At the PBEsol+DMFT level, the (010) surface of MnAl2 [Fddd] (3.9 Å film) shows a largest local d moment surviving at long times in the paramagnet of 2.754 Bohr magnetons and a highest instantaneous on-site magnetic moment of the d electrons of 3.059 Bohr magnetons.

According to PBEsol+DMFT, ruthenium trioxide [P6₃22, hexagonal] has a largest local d moment surviving at long times in the paramagnet of 0.122 Bohr magnetons and a highest instantaneous on-site magnetic moment of the d electrons of 1.681 Bohr magnetons.

According to PBEsol+DMFT, a (010) slab of double perovskite Sc₂MnNiO₆ (8.0 Å thick layer) (remark: not the ground state) has a largest local d moment surviving at long times in the paramagnet of 2.924 Bohr magnetons and a highest instantaneous on-site magnetic moment of the d electrons of 3.120 Bohr magnetons.

According to PBEsol+DMFT, a (101̄1) slab of nickel stannate [R3̄, rhombohedral] (8.6 Å thick layer) has a largest local d moment surviving at long times in the paramagnet of 1.887 Bohr magnetons and a highest instantaneous on-site magnetic moment of the d electrons of 1.919 Bohr magnetons.